Compound & Space group & System & Functional & Remark & Result \\
\hline
tetragonal Mg2Y2ZnAu3 & I4mm, no. 107 & - & PET-MAD-S 1.6 (machine-learned potential) & - & enthalpy of formation -0.64 eV/atom \\
hexagonal TaNb5N6 & P-62m, no. 189 & - & HSE06 & - & enthalpy of formation -1.26 eV/atom \\
MgB2C2 & Pnnm & at 5 GPa & DSH & - & computed band-gap energy 2.21 eV \\
Sr2P2O7 & C2/m & - & PBEsol & - & min. optical phonon freq. at Γ (imag. as negative) 56.82 cm^-1; one-third of the trace of the high-frequency dielectric tensor 2.727; long-wavelength refractive index n∞ averaged over polarisation directions 1.651 \\
cubic Al4As3Bi & P-43m, no. 215 & - & PET-OMAD-S (machine-learned potential) & - & vL (polycrystal) 4.675 km/s; transverse acoustic velocity vT in polycrystalline form 2.577 km/s; ΘD (elastic) 292.7 K \\
InGa3AsSb3 & R3m & -3% biaxial strain in the (0001) plane & PET-OMat-S (machine-learned potential) & without LO-TO splitting & ω_max(Γ) 241 cm^-1 \\
orthorhombic PtBiTe & Pmn21, no. 31 & [001] axis strained by +2.4%, remaining dimensions unchanged & PET-OMAD-S (machine-learned potential) & - & min. optical phonon freq. at Γ (imag. as negative) 46.26 cm^-1 \\
cubic Mn2CoAl & F-43m, no. 216 & - & CHGNet 0.3.0 (machine-learned potential) & without LO-TO splitting & ω_max(Γ) 311 cm^-1 \\